First-principles data

| Formula | Space group | System | Method | Remark | Result |
|---|---|---|---|---|---|
| Li1 Na1 S2 Zn1 | P3m1, trigonal | - | RPA@r²SCAN | - | formation enthalpy -1.36 eV atom⁻¹ |
| HgInBr4 | P-1 | - | MACE-MPA-0+D3(BJ) (machine-learned potential) | - | formation enthalpy -0.93 eV atom⁻¹ |
| FeCu4Ni4 | I4/mmm | - | PET-OMat-S (machine-learned potential) | - | elastic constant C44 103.8 GPa; Poisson's ratio (Hill) 0.321; isotropic aggregate V_P 5.470 km s⁻¹; transverse wave speed c_T in a polycrystalline solid 2.807 km s⁻¹; Debye temperature Θ_D from the average sound velocity 417.1 K |
| Co1 Ru5 Sn6 | C2/m, monoclinic | - | r²SCAN+rVV10 | - | formation enthalpy -0.05 eV atom⁻¹ |
| As3 Hf8 Ni4 P1 | Cm, monoclinic | biaxially strained by +0.75% in the (001) plane | HSE | - | theoretical E_gap 0.00 eV |
| Ba1 P1 Ru2 Si1 | I4mm, tetragonal | ε_[001] = -1%, uniaxial | r²SCAN+SOC | - | electronic density of states near the Fermi level (within about 0.2 eV) 0.403 states/eV per atom; E_strained − E_unstrained 0.314 meV/atom; uniaxial stress (tension positive) -0.590 GPa |
| BaZrPbO5 | C2/c | +1% biaxial strain in the (100) plane | HSE | - | theoretical E_g^dir 2.668 eV; E_strained − E_unstrained 1.956 meV/atom; avg. in-plane stress (+ = tension) 2.096 GPa |
| ZrWV2C4 | C2/m | - | HSE | - | formation enthalpy -0.44 eV atom⁻¹ |
| Fe1 Ni4 Pt1 | Cmmm, orthorhombic | biaxially strained by +4.5% in the (100) plane | SevenNet-0 (machine-learned potential) | - | E_strained − E_unstrained 17.62 meV/atom; avg. in-plane stress (+ = tension) 4.614 GPa |
| C10H24As2O4 | C2/m, monoclinic | - | rVV10 | - | average As-site bond length (3 nearest neighbors) 1.564 Å |
| CoPtPd2 | I-4m2 | on the lattice of CoPtNi2 | HSE | doubtful: the run may have ended in a false, metastable or unconverged electronic or spin state | electronic density of states near the Fermi level (within about 0.2 eV) 0.653 states/eV per atom; spin polarisation in the vicinity of the Fermi level -55.06 % |
| carbon dioxide-I | - | - | r²SCAN+D3(BJ)-ATM | - | theoretical E_gap 7.56 eV |
| Ge2 Ti1 V1 | Pmm2, orthorhombic | biaxially strained by +3% in the (100) plane | r²SCAN | - | longest V bond length in the first coordination shell 2.979 Å; strain along the (100) plane normal -2.659 % |
| Tl2YBiS4 | P-1 | - | GGA-PBEsol | - | formation enthalpy -0.81 eV atom⁻¹ |
| Co4 Mn3 Pt3 | P3m1, trigonal | - | vdW-DF2 | doubtful: the run may have ended in a false, metastable or unconverged electronic or spin state | magnetization M 1.04 μ_B/atom |
| Co1 Hf1 Mn1 Pt1 | Pmmm, orthorhombic | - | r²SCAN | doubtful: it relaxed to a cell whose proportions differ from the given one's by over 8% | K_0 161 GPa |
| Cs1 Se2 Ti1 | C2/c, monoclinic | -3% equibiaxial strain in (100), other strain components zero | r²SCAN | doubtful | electron effective mass 1.97 m0 |
| Co3 Cu1 Ta1 Ti1 | R3m, rhombohedral | - | MS-B86bl | - | electronic density of states near the Fermi level (within about 0.2 eV) 1.092 states/eV per atom |
| C6H6O7 | P212121, orthorhombic | - | TASK | - | harmonic mean of the directional hole effective masses 7.711 m0 |
| Ca3 S1 Te2 | P-3m1, trigonal | - | AM05 | - | elastic constant C13 29.39 GPa; elastic constant C33 74.19 GPa; elastic constant C44 35.71 GPa; Poisson's ratio (Hill) 0.234; isotropic aggregate V_P 4.544 km s⁻¹; transverse wave speed c_T in a polycrystalline solid 2.677 km s⁻¹ |
| Fe4 Ni1 Pt1 | P6/mmm, hexagonal | biaxially strained by +1% in the (0001) plane | DFT-LDA | - | electronic density of states near the Fermi level (within about 0.2 eV) 1.296 states/eV per atom; spin polarisation in the vicinity of the Fermi level 34.85 %; max. atomic spin moment m_s 1.886 Bohr magnetons |
| C4 N1 V4 W1 | R-3m, rhombohedral | - | GGA-PBEsol | - | electronic density of states near the Fermi level (within about 0.2 eV) 0.501 states/eV per atom |
| S4 Te2 Zr3 | C2/m, monoclinic | - | EV93 | - | theoretical E_gap 0.00 eV |
| Al3 Nb1 Ru4 | Cmmm, orthorhombic | biaxially strained by -0.8% in the (100) plane | GGA-PBEsol | - | electronic density of states near the Fermi level (within about 0.2 eV) 0.465 states/eV per atom; E_strained − E_unstrained 2.395 meV/atom; avg. in-plane stress (+ = tension) -3.545 GPa |